First-principles data

1. IrPd7 [Fm-3m]: GFN1-xTB (tight binding) (remark: without LO-TO splitting) maximum zone-center phonon frequency (no LO-TO splitting) 201 cm^-1
2. Mn3FeAl4 [P4/mmm], -1.5% biaxial strain in the (110) plane: r²SCAN (remark: doubtful: it relaxed to a cell whose proportions differ from the given one's by over 8%; without LO-TO splitting) maximum zone-center phonon frequency (no LO-TO splitting) 376 cm^-1
3. Sr2Fe2OS2Cl2 [I4/mmm]: GGA-PBEsol (remark: without LO-TO splitting) maximum zone-center phonon frequency (no LO-TO splitting) 355 cm^-1
4. SnSe2 (tin diselenide) [I-42d], under uniaxial strain of -4.5% in the [110] direction: AM05 (remark: without LO-TO splitting) maximum zone-center phonon frequency (no LO-TO splitting) 240 cm^-1
5. Sr2PbS3 [P-3m1]: PET-MAD-S 1.6 (machine-learned potential) (remark: without LO-TO splitting) maximum zone-center phonon frequency (no LO-TO splitting) 261 cm^-1
6. VRh2Ni [P4/mmm]: HSE (remark: without LO-TO splitting) maximum zone-center phonon frequency (no LO-TO splitting) 273 cm^-1
7. Ga7As2Sb5 [R3m]: GGA-PBEsol (remark: without LO-TO splitting) maximum zone-center phonon frequency (no LO-TO splitting) 247 cm^-1
8. Ta2NbN3 [P-62c]: PET-OMat-S (machine-learned potential) (remark: without LO-TO splitting) maximum zone-center phonon frequency (no LO-TO splitting) 664 cm^-1
9. Cd3SnSe4 [I-42m], under uniaxial strain of +2% in the [100] direction: GGA-PBEsol (remark: without LO-TO splitting) maximum zone-center phonon frequency (no LO-TO splitting) 176 cm^-1
10. ordered ZnSe0.5Te0.5 [P3m1], under an applied pressure of 0.5 GPa: r²SCAN (remark: without LO-TO splitting) maximum zone-center phonon frequency (no LO-TO splitting) 234 cm^-1
11. PdAl2 [Fm-3m]: GGA-PBEsol (remark: without LO-TO splitting) maximum zone-center phonon frequency (no LO-TO splitting) 283 cm^-1
12. Ge3SnSeTe3 [P4/mmm]: PET-OMAD-S (machine-learned potential) (remark: without LO-TO splitting) maximum zone-center phonon frequency (no LO-TO splitting) 139 cm^-1
13. kesterite-type copper zinc germanium sulfide, +3% (110) biaxial strain, out-of-plane dimension fixed: MACE-MPA-0+D3(BJ) (machine-learned potential) (remark: without LO-TO splitting) maximum zone-center phonon frequency (no LO-TO splitting) 330 cm^-1
14. Y2B [R-3m]: GGA-PBEsol (remark: without LO-TO splitting) maximum zone-center phonon frequency (no LO-TO splitting) 437 cm^-1
15. Sc3Se2S2 [C2/m], biaxially strained by +1% in the (001) plane: HSE (remark: without LO-TO splitting) maximum zone-center phonon frequency (no LO-TO splitting) 313 cm^-1
16. MgScV2N [P4/mmm]: PET-MAD-S 1.6 (machine-learned potential) (remark: without LO-TO splitting) maximum zone-center phonon frequency (no LO-TO splitting) 671 cm^-1